Calculated properties

Q: What does DLPNO-CCSD(T)/CBS//B3LYP-D4 plus ωB97M-V/SMD solvation give for the aqueous reaction H2O2 + Si(OH)3(Si(SiH3)3) → H2O + Si(OH)3(OSi(SiH3)3) (undissociated molecules at 1 mol/L in pure water, no explicit solvent) (remark: checked against only a few measurements)?
A: The change in Gibbs energy on reaction at 25 °C is -516.4 kJ mol⁻¹.

Task: estimate the PBE0-D3(BJ)/SMD//B3LYP-D4 result for the aqueous reaction CH3C(O)OOH + H10Si5 (SMILES [SiH2]1[SiH2][SiH2][SiH2][SiH2]1) → CH3COOH + H10OSi5 (SMILES O1[SiH2][SiH2][SiH2][SiH2][SiH2]1) (undissociated molecules at 1 mol/L in pure water, no explicit solvent) (remark: checked against only a few measurements).
Answer: change in Gibbs energy on reaction at 25 °C -462.3 kJ mol⁻¹

Task: estimate the ωB97M-V/C-PCM//B3LYP-D4 result for the aqueous reaction H2O + Si(OH)2(CF3)(OSiH3) → SiH3(OH) + Si(OH)3(CF3) (undissociated molecules at 1 mol/L in pure water, no explicit solvent) (remark: checked against only a few measurements).
Answer: change in Gibbs energy on reaction at 25 °C 3.1 kJ mol⁻¹

Task: estimate the PBE0-D3(BJ)/SMD//B3LYP-D4 result for the aqueous reaction H3PO4 + Hf(OH)3(NHHf(OH)3) → P(O)(OH)2(OHf(OH)3) + Hf(OH)3(NH2) (undissociated molecules at 1 mol/L in pure water, no explicit solvent) (remark: checked against only a few measurements).
Answer: change in Gibbs energy on reaction at 25 °C -86.9 kJ mol⁻¹